Relaxed structures from a DFT study of WF6 adsorbed on Ge(111), with one Cl on each top Ge atom

They can include metastable forms and reference structures, such as a clean host or a free molecule. Learned potentials proposed many of the starting structures, and made any amorphous part.

A slab (Cl9F6Ge54H9W), relaxed in r2SCAN+rVV10 with the first 27 atoms held:
79
Lattice="11.9997 0 0 -5.9999 10.3921 0 0 0 32" pbc="T T F"
H 0 0 5
H 4 0 5
H 8 0 5
H -2 3.464 5
H 2 3.464 5
H 6 3.464 5
H -4 6.928 5
H 0 6.928 5
H 4 6.928 5
Ge 0 0 6.541
Ge 4 0 6.541
Ge 8 0 6.541
Ge -2 3.464 6.541
Ge 2 3.464 6.541
Ge 6 3.464 6.541
Ge -4 6.928 6.541
Ge 0 6.928 6.541
Ge 4 6.928 6.541
Ge 0 2.309 7.357
Ge 4 2.309 7.357
Ge 8 2.309 7.357
Ge -2 5.773 7.357
Ge 2 5.773 7.357
Ge 6 5.773 7.357
Ge -4 9.237 7.357
Ge 0 9.237 7.357
Ge 4 9.237 7.357
Ge 0.003 2.307 9.793
Ge 4.003 2.308 9.793
Ge 8.003 2.307 9.793
Ge -1.997 5.772 9.793
Ge 2.003 5.771 9.793
Ge 6.003 5.771 9.793
Ge -3.997 9.236 9.793
Ge 0.003 9.236 9.793
Ge 4.003 9.236 9.793
Ge 2.004 1.152 10.614
Ge 6.004 1.152 10.614
Ge 10.004 1.152 10.615
Ge 0.004 4.616 10.614
Ge 4.005 4.616 10.614
Ge 8.005 4.616 10.613
Ge -1.995 8.08 10.614
Ge 2.004 8.08 10.613
Ge 6.004 8.08 10.613
Ge 2.006 1.15 13.062
Ge 6.006 1.151 13.063
Ge 10.006 1.151 13.064
Ge 0.005 4.615 13.062
Ge 4.005 4.613 13.063
Ge 8.006 4.616 13.061
Ge -1.992 8.08 13.063
Ge 2.006 8.079 13.061
Ge 6.007 8.079 13.061
Ge -1.993 3.46 13.84
Ge 2.005 3.458 13.839
Ge 6.008 3.46 13.838
Ge -3.991 6.925 13.838
Ge 0.009 6.923 13.84
Ge 4.008 6.924 13.835
Ge -5.993 10.386 13.841
Ge -1.992 10.388 13.841
Ge 2.008 10.387 13.841
Cl -1.99 3.459 15.995
Cl 2.015 3.46 15.991
Cl 6.013 3.457 15.994
Cl -3.994 6.919 15.99
Cl 0.015 6.921 15.995
Cl 4.002 6.939 15.992
Cl -5.988 10.382 15.995
Cl -1.988 10.387 15.995
Cl 2.011 10.384 15.995
F 3.928 4.474 18.415
F 6.183 5.79 18.425
F 3.992 6.948 19.205
W 4.887 5.411 19.672
F 5.784 3.871 20.124
F 3.6 5.037 20.93
F 5.838 6.344 20.939

A slab (Cl9F6Ge54H9W), relaxed in r2SCAN+rVV10 with the first 27 atoms held:
79
Lattice="11.9997 0 0 -5.9999 10.3921 0 0 0 32" pbc="T T F"
H 0 0 5
H 4 0 5
H 8 0 5
H -2 3.464 5
H 2 3.464 5
H 6 3.464 5
H -4 6.928 5
H 0 6.928 5
H 4 6.928 5
Ge 0 0 6.541
Ge 4 0 6.541
Ge 8 0 6.541
Ge -2 3.464 6.541
Ge 2 3.464 6.541
Ge 6 3.464 6.541
Ge -4 6.928 6.541
Ge 0 6.928 6.541
Ge 4 6.928 6.541
Ge 0 2.309 7.357
Ge 4 2.309 7.357
Ge 8 2.309 7.357
Ge -2 5.773 7.357
Ge 2 5.773 7.357
Ge 6 5.773 7.357
Ge -4 9.237 7.357
Ge 0 9.237 7.357
Ge 4 9.237 7.357
Ge 0.001 2.306 9.793
Ge 4.002 2.307 9.794
Ge 8.002 2.308 9.793
Ge -1.998 5.771 9.793
Ge 2.002 5.771 9.794
Ge 6.002 5.771 9.794
Ge -3.999 9.235 9.793
Ge 0.002 9.235 9.793
Ge 4.001 9.235 9.793
Ge 2.002 1.152 10.614
Ge 6.004 1.152 10.614
Ge 10.002 1.151 10.615
Ge 0.003 4.615 10.613
Ge 4.004 4.615 10.615
Ge 8.003 4.616 10.615
Ge -1.997 8.079 10.614
Ge 2.003 8.08 10.616
Ge 6.003 8.08 10.615
Ge 10.002 1.15 13.064
Ge 2.002 1.152 13.063
Ge 6.003 1.151 13.062
Ge 0.003 4.613 13.062
Ge 4.004 4.614 13.064
Ge 8.004 4.615 13.064
Ge -1.997 8.08 13.062
Ge 2.005 8.077 13.065
Ge 6.005 8.079 13.063
Ge -1.995 3.458 13.843
Ge 2.005 3.46 13.843
Ge 6.006 3.459 13.842
Ge -3.994 6.923 13.842
Ge 0.004 6.921 13.837
Ge 4.007 6.922 13.842
Ge -5.996 10.387 13.843
Ge -1.996 10.389 13.838
Ge 2.004 10.386 13.842
Cl 8.01 0.003 16
Cl -1.991 3.453 15.998
Cl 2.009 3.46 15.998
Cl 6.01 3.455 15.998
Cl -3.989 6.923 15.998
Cl 0.006 6.909 15.993
Cl 4.003 6.925 15.996
Cl -5.995 10.384 15.998
Cl -1.987 10.383 15.991
F 2.045 7.945 18.401
F -0.285 9.136 18.392
F 1.808 10.363 19.309
W 0.985 8.758 19.664
F 0.161 7.148 19.992
F -0.061 9.564 20.942
F 2.241 8.388 20.954

A slab (Cl9F6Ge54H9W), relaxed in r2SCAN+rVV10 with the first 27 atoms held:
79
Lattice="11.9997 0 0 -5.9999 10.3921 0 0 0 32" pbc="T T F"
H 0 0 5
H 4 0 5
H 8 0 5
H -2 3.464 5
H 2 3.464 5
H 6 3.464 5
H -4 6.928 5
H 0 6.928 5
H 4 6.928 5
Ge 0 0 6.541
Ge 4 0 6.541
Ge 8 0 6.541
Ge -2 3.464 6.541
Ge 2 3.464 6.541
Ge 6 3.464 6.541
Ge -4 6.928 6.541
Ge 0 6.928 6.541
Ge 4 6.928 6.541
Ge 0 2.309 7.357
Ge 4 2.309 7.357
Ge 8 2.309 7.357
Ge -2 5.773 7.357
Ge 2 5.773 7.357
Ge 6 5.773 7.357
Ge -4 9.237 7.357
Ge 0 9.237 7.357
Ge 4 9.237 7.357
Ge 0.003 2.308 9.793
Ge 4.003 2.307 9.793
Ge 8.002 2.308 9.793
Ge -1.997 5.772 9.793
Ge 2.003 5.772 9.793
Ge 6.003 5.772 9.793
Ge -3.997 9.236 9.793
Ge 0.003 9.235 9.793
Ge 4.003 9.235 9.793
Ge 2.004 1.152 10.614
Ge 6.004 1.151 10.615
Ge 10.004 1.152 10.612
Ge 0.005 4.616 10.613
Ge 4.005 4.616 10.613
Ge 8.004 4.616 10.614
Ge -1.996 8.08 10.614
Ge 2.004 8.08 10.615
Ge 6.005 8.08 10.614
Ge 2.008 1.15 13.063
Ge 6.007 1.151 13.063
Ge 10.005 1.152 13.06
Ge 0.005 4.614 13.061
Ge 4.007 4.616 13.061
Ge 8.004 4.616 13.062
Ge -1.993 8.078 13.063
Ge 2.006 8.079 13.064
Ge 6.006 8.08 13.062
Ge -1.994 3.46 13.837
Ge 2.009 3.46 13.835
Ge 6.007 3.459 13.841
Ge -3.993 6.925 13.841
Ge 0.008 6.922 13.841
Ge 4.008 6.924 13.841
Ge -5.993 10.389 13.837
Ge -1.991 10.386 13.841
Ge 2.008 10.387 13.841
Cl -1.983 3.453 15.99
Cl 2.017 3.463 15.99
Cl 6.009 3.457 15.995
Cl -3.989 6.923 15.996
Cl 0.011 6.917 15.995
Cl 4.012 6.921 15.995
Cl -1.998 10.39 15.993
Cl 2.014 10.386 15.996
Cl 5.998 10.377 15.994
F 2.093 1.146 18.417
F -0.02 2.685 18.443
F 11.804 0.21 19.21
W 0.855 1.645 19.68
F 1.907 3.082 20.133
F 1.718 0.611 20.932
F -0.375 2.135 20.956
